First-principles data

orthorhombic CaO₂ (calcium oxide) [Immm, orthorhombic] by DD-RSH-CAM => calculated minimum vertical band gap 7.167 eV